compound; symmetry; case; method; result
InGeS3; -; neutral In vacancy (V_In) in a sheet, supercell of 30 atoms; HSE06 hybrid DFT; "computed largest gap near E_F 1.182 eV; computed energy gap between occupied and unoccupied states 0.000 eV"
Mg2AlTaN4; Pmn2_1; O substituting for N (O_N) (site 3 of 3), 1-in-16 replacement; HSE06 hybrid DFT; "computed largest gap near E_F 3.139 eV; computed energy gap between occupied and unoccupied states 1.264 eV; total magnetic moment per cell 1 Bohr magnetons; maximum local spin moment 0.193 Bohr magnetons"